{"compound": "LaAuO", "space_group": "R3̄m", "system": "(112̄0) surface, 10.1 Å film", "method": "SCAN+rVV10", "electron affinity χ [eV]": 2.9}
{"compound": "Hg₂Zn₃Se₂Te₃", "space_group": "R3m", "system": "(112̄0) surface, 4.3 Å film", "method": "BEEF-vdW", "electron affinity χ [eV]": 4.0}
{"compound": "RbNbAsO₅Cl", "space_group": "P4/nmm", "system": "(100) surface, 13.4 Å film", "method": "MS0", "electron affinity χ [eV]": 4.0}
{"compound": "Ca₂BiSb", "space_group": "R3m", "system": "(112̄0) surface, 9.8 Å film", "method": "r²SCAN", "electron affinity χ [eV]": 3.8}
{"compound": "NaLuO2", "space_group": "R-3m", "system": "(10-10) surface, 9.5 Å film", "method": "r2SCAN+D3(BJ)", "electron affinity χ [eV]": 2.2}
{"compound": "SrMgGe", "space_group": "Pnma", "system": "(001) surface, 12.7 Å film", "method": "r²SCAN", "electron affinity χ [eV]": 2.1}
{"compound": "MgPbSSe", "space_group": "P-6m2", "system": "(11-20) surface, 5.9 Å film", "method": "r²SCAN", "electron affinity χ [eV]": 4.2}
{"compound": "GaBNP", "space_group": "P3m1", "system": "(11-20) surface, 6.4 Å film", "method": "PBEsol", "electron affinity χ [eV]": 3.8}
{"compound": "Li₂WO₄-IV", "system": "(001) surface, 12.5 Å film", "method": "r²SCAN", "electron affinity χ [eV]": 3.2}
{"compound": "Rb₂AgRhCl₆", "system": "thin (101̄0)-oriented layer, about 12 Å thick (on the ordered crystal's own axes)", "method": "mBEEF", "electron affinity χ [eV]": 3.4}
{"compound": "CdSn₂O₂Br₂", "space_group": "C2/m", "system": "atomically thin sheet, 3 layers", "method": "r2SCAN+rVV10", "electron affinity χ [eV]": 3.6}
{"compound": "Cd₂HgTe₃", "space_group": "Cc", "system": "(010) surface, 20.7 Å film", "method": "PBEsol", "electron affinity χ [eV]": 4.5}
{"compound": "Ca2Ti3O8", "space_group": "C2/m", "system": "(110) surface, 10.4 Å film", "method": "HISS", "electron affinity χ [eV]": 2.3}
{"compound": "BeO", "space_group": "F4̄3m", "system": "(110) surface, 8.1 Å film", "method": "rMGGAC", "electron affinity χ [eV]": 0.9, "measured": "BeO (P63mc): electron affinity 1.5 eV"}
{"compound": "Rb₂LiAs", "space_group": "Cmcm", "system": "(010) surface, 20.5 Å film", "method": "HSE06", "remark": "doubtful: the run may have ended in a false, metastable or unconverged electronic or spin state", "electron affinity χ [eV]": 1.9}
{"compound": "RbKCl2", "space_group": "Fm-3m", "system": "(110) surface, 10.8 Å film", "method": "PBEsol", "electron affinity χ [eV]": 1.2}
{"compound": "BiSF", "space_group": "P6₃mc", "system": "(112̄0) surface, 8.1 Å film", "method": "r²SCAN", "electron affinity χ [eV]": 3.5}
{"compound": "InGeTe₃", "system": "atomically thin sheet", "method": "rSCAN", "electron affinity χ [eV]": 4.4}
{"compound": "LiO₂Cl", "space_group": "P4₂/ncm", "system": "atomically thin sheet, 1 layer", "method": "MVS", "electron affinity χ [eV]": 1.2}
{"compound": "PbZnSeTe", "system": "indium incorporated on the lead sublattice (InPb) in a sheet, 1 in 9", "method": "HSE06", "remark": "doubtful", "electron affinity χ [eV]": 5.0}
{"compound": "SrSnF6", "space_group": "Fm-3m", "system": "(001) surface, 4.4 Å film", "method": "PBEsol+D3(BJ)", "electron affinity χ [eV]": 3.3}
{"compound": "LaCN₂F", "space_group": "P2₁/m", "system": "(110) surface, 6.3 Å film", "method": "r2SCAN+rVV10", "remark": "doubtful: the cells may differ in a second way, such as a distortion that only some of them made, so their differences needn't come from the stated change", "electron affinity χ [eV]": 1.7}
{"compound": "CrTe2I", "space_group": "C2/m", "system": "sheet, 2 layers", "method": "LDA", "electron affinity χ [eV]": 4.7}
{"compound": "orthorhombic perovskite YScO₃", "system": "(001) surface, 5.4 Å film", "method": "HSE12", "electron affinity χ [eV]": 1.9}
{"compound": "Rb2P2MnS6", "space_group": "P21/c", "system": "(010) surface, 12.2 Å film", "method": "HSE06", "electron affinity χ [eV]": 1.8}
{"compound": "Pb₂HgO₂Cl₂", "space_group": "C2/m", "system": "(010) surface, 9.7 Å film", "method": "r²SCAN", "electron affinity χ [eV]": 2.9}
{"compound": "Cs₂SnCl₄Br₂", "space_group": "I4/mmm", "system": "(100) surface, 15.0 Å film", "method": "HSE06", "electron affinity χ [eV]": 4.2}
{"compound": "RuCoPbO₆", "space_group": "P312", "system": "(112̄0) surface, 7.6 Å film", "method": "r²SCAN", "remark": "doubtful", "electron affinity χ [eV]": 6.2}
{"compound": "Ba₄SbBr₅", "space_group": "C2/m", "system": "(110) surface, 9.5 Å film", "method": "PBEsol", "electron affinity χ [eV]": 2.5}
{"compound": "Ca₂LaSbO₆", "space_group": "P2₁/c", "system": "(001) surface, 16.5 Å film", "method": "r2SCAN+D4", "remark": "doubtful: the cells may differ in a second way, such as a distortion that only some of them made, so their differences needn't come from the stated change", "electron affinity χ [eV]": 1.0}
{"compound": "Pb₃SSe₂", "space_group": "P2₁/m", "system": "(010) surface, 8.5 Å film", "method": "vdW-DF-C09", "electron affinity χ [eV]": 3.5}
{"compound": "double perovskite Cs₂AgAuCl₆", "space_group": "I4/mmm", "system": "(100) surface, 14.4 Å film", "method": "r²SCAN", "electron affinity χ [eV]": 5.3}